## Li2SnO3 (lithium stannate) (Cmmm), uniaxial ε_[100] = +2.4%, ε_⊥ = 0
PBEsol results
remark: without LO-TO splitting
highest-frequency Γ mode without LO–TO splitting: 601 cm-1

## WFe2Ni (P4/mmm)
PET-OMat-S (machine-learned potential) results
compression modulus: 195 GPa